DFT results

r²SCANh predicts that C15 HfZn2 [Fd-3m, no. 227] has a μ_spin(Hf) of 0.69 μB.

revTPSS predicts that C14 HfMn2 has a μ_spin(Hf) of 0.11 μB and a μ_spin(Mn) of 1.13 μB.

vdW-DF3-opt2 predicts that B2 HfCo has a μ_spin(Hf) of 0.00 μB and a μ_spin(Co) of 0.00 μB.

PBEsol gives cubic Laves phase HfCo2 a μ_spin(Hf) of 0.03 μB and a μ_spin(Co) of 0.20 μB.